Computed values

- otherwise H-passivated Si(001)-(2×1) surface, band of the Si-Cl stretch of Cl bonded to Si (mixed with the motion of the slab's own bonds; one mode per cell) at the reacting site before the step Cl* + H* → HCl(g) (with both atoms from the first of two neighbouring top atoms that aren't dimerised (SiH-Cl and SiH-H); each site atom also has an outer H), supercell cross-section 2.4 nm²: r²SCAN+rVV10 mean bond length ⟨r⟩ of the stretching bonds 2.072 Å, longitudinal interatomic force constant (Cartesian IFC) of the bond 13.7 eV/Å²
- α-cristobalite SiO2(101) with 4.9 NH2 per nm², band of the C-H stretch of CH3 bonded to N (the lower in wavenumber of 2 such; one mode per cell) at the reacting site after the step N-H* + Hf(NEtMe)4 → N-Hf(NEtMe)3* + HNEtMe, 1.6 nm² cell: rev-vdW-DF2 (remark: one of several forms of this termination; the product may have lower forms) mean bond length ⟨r⟩ of the stretching bonds 1.113 Å